ZrCrIn5 in P4/mmm, No. 123 by r2SCAN -> magnetic moment per atom 0.00 μB/atom
Hf6RuAl2 in P-62m, No. 189 by r2SCAN -> V_zz(Ru) 15.7 ×10²¹ V/m², asymmetry parameter of the electric field gradient at Ru 0.00, modulus of the ruthenium nuclear quadrupole coupling e²Qq/h 174 MHz, highest Ru NQR frequency 52.3 MHz, V_zz(Al) 3.19 ×10²¹ V/m², asymmetry parameter of the electric field gradient at Al 0.00
Sc2MgAu4Ga in R-3m by r2SCAN -> V_zz(Sc) 0.23 ×10²¹ V/m², asymmetry parameter of the electric field gradient at Sc 0.00, modulus of the scandium nuclear quadrupole coupling e²Qq/h 1.23 MHz, highest Sc NQR frequency 0.264 MHz, V_zz(Mg) -0.29 ×10²¹ V/m², asymmetry parameter of the electric field gradient at Mg 0.00
BaAu2Al in Pnma, No. 62 by r2SCAN -> shortest Au–Al bond length 2.57 angstrom, shortest Ba–Au bond length 3.30 angstrom
Ca5Ag4Ge in P4/mmm, No. 123 by r2SCAN -> shortest Ca–Ge bond length 3.13 angstrom, shortest Ca–Ag bond length 3.17 angstrom
BiRhBr6 in C2 by r²SCAN + SOC -> spin-orbit-induced spin splitting in the valence band 38 meV, linear spin-splitting coefficient for holes 0.29 eV Å, conduction-band spin splitting 8 meV, spin-splitting parameter α of the conduction band 0.09 eV Å
Lu3SnC in Pm-3m, No. 221 by r2SCAN -> Fermi-level density of states 0.40 per eV per atom
Sc5Ga4 in C2/m, No. 12 by r2SCAN -> interband contribution to ε_2 at 3 eV 9.9, interband contribution to ε_2 at 5 eV 11
RuIrGaSi in F-43m, No. 216 by r2SCAN -> formation energy per atom -0.51 eV atom⁻¹
CaYRhAg in P4mm, No. 99 by r2SCAN -> V_zz(Ca) -0.84 ×10²¹ V/m², asymmetry parameter of the electric field gradient at Ca 0.00, modulus of the calcium nuclear quadrupole coupling e²Qq/h 0.827 MHz, highest Ca NQR frequency 0.177 MHz, V_zz(Y) 1.17 ×10²¹ V/m², asymmetry parameter of the electric field gradient at Y 0.00
Li4BiGaO6 in C2, No. 5 by r2SCAN -> formation energy per atom -1.85 eV atom⁻¹
MgCu2P4 in Fddd, No. 70 by r2SCAN -> V_zz(Mg) 1.66 ×10²¹ V/m², asymmetry parameter of the electric field gradient at Mg 0.11, modulus of the magnesium nuclear quadrupole coupling e²Qq/h 7.97 MHz, highest Mg NQR frequency 2.38 MHz, V_zz(Cu) 2.61 ×10²¹ V/m², asymmetry parameter of the electric field gradient at Cu 0.05